Computed values

Mg$_{14}$NbBi (No. 187) by DFT-r2SCAN -> DOS at the Fermi level (SOC included) 0.50 per eV per atom
Ba$_{2}$RhBi$_{6}$ (No. 164) by r2SCAN+rVV10 -> DOS at the Fermi level (SOC included) 0.44 per eV per atom
PtAgAu$_{2}$ (No. 123) by DFT-r2SCAN -> DOS at the Fermi level (SOC included) 0.41 per eV per atom
Ta$_{4}$AlB$_{10}$ (No. 191) by DFT-r2SCAN -> DOS at the Fermi level (SOC included) 0.24 per eV per atom, E$_{coh}$ with spin-orbit coupling 6.92 eV/atom
Ba$_{4}$Ag$_{5}$Au$_{2}$ (No. 10) by DFT-r2SCAN -> DOS at the Fermi level (SOC included) 0.25 per eV per atom
V3W6Mo (P-1) by DFT-r2SCAN -> DOS at the Fermi level (SOC included) 0.45 per eV per atom
SrIrZn$_{2}$ (No. 160) by DFT-r2SCAN -> DOS at the Fermi level (SOC included) 0.52 per eV per atom
Co$_{5}$NiIr$_{6}$ (No. 71) by DFT-r2SCAN -> DOS at the Fermi level (SOC included) 0.79 per eV per atom, E$_{coh}$ with spin-orbit coupling 5.45 eV/atom
Ga$_{4}$Al$_{2}$Sn (No. 2) by DFT-r2SCAN -> DOS at the Fermi level (SOC included) 0.37 per eV per atom
CaMgPb (No. 62) by DFT-r2SCAN -> DOS at the Fermi level (SOC included) 0.13 per eV per atom
PuFeGeH$_{2}$ (No. 63) by DFT-r2SCAN -> DOS at the Fermi level (SOC included) 0.64 per eV per atom
gold(I) sulfide (No. 129) by r2SCAN+rVV10 -> DOS at the Fermi level (SOC included) 0.006 per eV per atom